First-principles data

Crystal	Space group	System	Theory	Remark	Result	experiment
ordered Mg₀.₇₅Hg₀.₂₅Te	Cmmm, no. 65	-	PBEsol	-	computed band gap 0.0 eV	-
CoCN₂	P6₃/mmc, no. 194	-3% biaxial strain in the (0001) plane	r2SCAN	-	computed band gap 0.0 eV	-
ordered Hf₀.₂Zr₀.₈S₀.₆Se₁.₄	P3m1, no. 156	-	SevenNet-l3i5+D3(BJ) (machine-learned potential)	-	volume 24 Å³/atom	-
ScPdPtSn	F4̄3m, no. 216	-	r2SCAN	-	energy of formation -1.0 eV/atom	-
TaW₂MoCo₂	Fmm2, no. 42	-	PBEsol	without LO-TO splitting	top optical phonon 355 cm-1	-
hexagonal Mn₃Ge	-	-2.25% uniaxial strain along [0001], other dimensions held	r2SCAN	without LO-TO splitting	top optical phonon 278 cm-1	-
BaMgF₄	Cmcm, no. 63	-	HSE06+BSE	-	binding energy of the lowest direct exciton 1.270 eV; energy of the lowest bright exciton 8.141 eV; refractive index at 589 nm with excitons 1.543	BaMgF4 (Cmc21): refractive index = 1.4724 (at 589 nm, greatest principal value)
ZrSHCl	R3m, no. 160	+2.4% uniaxial strain along [1-100], other dimensions held	HSE06+D3(BJ)	without LO-TO splitting	top optical phonon 1391 cm-1	-